Computed values

crystal; system; theory; remark; shortest interfacial N–N bond (adsorbate–surface) [Å]
NH2 on NH-terminated θ-TaN(0001), a complete NH layer occupying the next N sites; molecular adsorption, coverage 1.12 nm⁻²; vdW-DF2; "an idealized termination; at best metastable, as a reacted form is lower in r2SCAN+rVV10; a bond of the surface opens"; 1.46